First-principles data

Calculations on the PbCl2-type barium dibromide(001) surface (9.9 Å film) with r2SCAN meta-GGA yield an IP of 6.87 eV.
Calculations on the (100) surface of CuSnO2 (space group I4mm) (7.7 Å film) with DFT (PBE) yield an electron work function of 4.76 eV.